{"compound": "a free-standing (100) film of 6 cation layers cut from monoclinic (P21/c) Hf0.5Zr0.5O2", "system": "Hf and Zr in alternate planes, at -3% biaxial strain, bare", "method": "r2SCAN+rVV10", "remark": "not checked against measurements", "effective CN in cation plane 1, numbered from the surface inward and averaged over both faces": 5.5, "effective CN in cation plane 2, numbered from the surface inward and averaged over both faces": 6.8, "effective CN in cation plane 3, numbered from the surface inward and averaged over both faces": 6.8}
{"compound": "freestanding (110)-oriented monoclinic HfO2 (P21/c) thin film with a thickness of 5 cation layers", "system": "bare surfaces", "method": "r2SCAN+rVV10", "remark": "not checked against measurements", "ECN of cation layer 1 from the higher-vacuum-level face": 4.5, "ECN of cation layer 2 from the higher-vacuum-level face": 6.7, "ECN of cation layer 3 from the higher-vacuum-level face": 6.7, "ECN of cation layer 4 from the higher-vacuum-level face": 6.5, "ECN of cation layer 5 from the higher-vacuum-level face": 5.3}
{"compound": "freestanding (-111)-oriented monoclinic ZrO2 (P21/c) thin film with a thickness of 8 cation layers", "system": "H2O coverage of 4 per 44 Å² on each side", "method": "r2SCAN+rVV10", "remark": "not checked against measurements; some molecules are loosely bound and turn easily; sensitive to the arrangement of H", "ECN of cation layer 1 from the higher-vacuum-level face": 6.7, "ECN of cation layer 2 from the higher-vacuum-level face": 6.8, "ECN of cation layer 3 from the higher-vacuum-level face": 6.7, "ECN of cation layer 4 from the higher-vacuum-level face": 6.7, "ECN of cation layer 5 from the higher-vacuum-level face": 6.7, "ECN of cation layer 6 from the higher-vacuum-level face": 6.7}
{"compound": "(100) slab in vacuum with 6 cation layers cleaved from bulk θ-Al2O3 (space group C2/m)", "system": "indexed with a = 11.8 Å, b = 2.9 Å, c = 5.6 Å, (2×1) slab, each surface with 3 adsorbed H2O per 33 Å²", "method": "r2SCAN+rVV10", "remark": "not checked against measurements", "effective CN in cation plane 1, numbered from the surface inward and averaged over both faces": 4.8, "effective CN in cation plane 2, numbered from the surface inward and averaged over both faces": 4.9, "effective CN in cation plane 3, numbered from the surface inward and averaged over both faces": 4.9}